With r2SCAN+U, we obtain for FeSc3O6 (P1, No. 1) a computed band-gap energy of 2.50 eV.
Calculations on Sr12Pb4Po3Te13 (R3m) with HSE06 with spin-orbit coupling yield a computed band-gap energy of 0.44 eV.
With r2SCAN+rVV10, we obtain for Nb6Mn6BeGe5 (P-62m, No. 189) a computed band-gap energy of 0.00 eV.
With r²SCAN, we obtain for YCuMgO3 (P21/c, No. 14) a computed band-gap energy of 2.62 eV.
Calculations on Zn2AuInO4 (P63/mmc) with HSE06 yield a computed band-gap energy of 1.28 eV.
With HSE06, we obtain for SrY2Te4 (Pnma, No. 62) a computed band-gap energy of 1.45 eV.
With HSE06, we obtain for Y3ScO6 (Ia-3, No. 206) a computed band-gap energy of 5.37 eV.
Calculations on CeCuSe2 (P21/c) with HSE06 yield a computed band-gap energy of 1.66 eV.
Calculations on Cs2CoO3 (Cmce, No. 64) with HSE06 yield a computed band-gap energy of 3.05 eV.
With r2SCAN+rVV10, we obtain for Nb2SeO6 (C2, No. 5) (without spin polarization) a computed band-gap energy of 1.36 eV.
With r2SCAN+U+rVV10, we obtain for FeNb2O7 (Cmmm, No. 65) a computed band-gap energy of 1.08 eV.
As measured, LiB3O5 (Pna21) has a band gap of 7.78 eV (298 K, direct). Calculations on LBO (LiB3O5) (Pna21, No. 33) with DD-RSH-CAM yield a computed band-gap energy of 11.06 eV.
When PtS (P42/mmc) is measured, the band gap is 0.64 eV (thermal gap). Calculations on PtS (R-3c, No. 167) with HSE06 yield a computed band-gap energy of 1.75 eV.
With DD-r2SCANH with spin-orbit coupling, we obtain for ScAsO4 (I41/a) a computed band-gap energy of 6.64 eV.
Calculations on BiTiO3 (Fd-3m, No. 227) with r2SCAN+U+rVV10 yield a computed band-gap energy of 0.00 eV.
With HSE06, we obtain for Ba2YMoO6 (Fm-3m) a computed band-gap energy of 0.94 eV.
Calculations on Ga2B (P-3m1, No. 164) with r²SCAN yield a computed band-gap energy of 0.00 eV.
With HSE06, we obtain for Cr2Se2IBr (Pm) a computed band-gap energy of 1.54 eV.
With r²SCAN, we obtain for YCoNi4 (F-43m, No. 216) a computed band-gap energy of 0.00 eV.
Calculations on LiAsF6 (R-3, No. 148) with HSE06 yield a computed band-gap energy of 8.41 eV.
With r2SCAN+rVV10, we obtain for V3WTe7Se (R3m, No. 160) a computed band-gap energy of 0.00 eV.
Calculations on CuBO2 (I-42d) with HSE06 yield a computed band-gap energy of 2.89 eV.
With HSE06, we obtain for Sr4Ru2WO12 (R-3, No. 148) a computed band-gap energy of 2.56 eV.
Calculations on LiFeSiO4 (C2221) with HSE06 yield a computed band-gap energy of 4.50 eV.